Computed values

| Formula | Case | Functional | Remark | Energy of the bulk counterpart under the same strain above the strain-free bulk P21/c phase [meV per cation] |
|---|---|---|---|---|
| slab model of the antipolar orthorhombic Pbca ZrO<sub>2</sub> (010) surface (free-standing, 6 cation layers) | indexed with a = 10.1 Å, b = 5.3 Å, c = 5.1 Å, clean slab biaxially strained by +3% | LDA on r²SCAN+rVV10 geometries | not checked against measurements | 146.1 |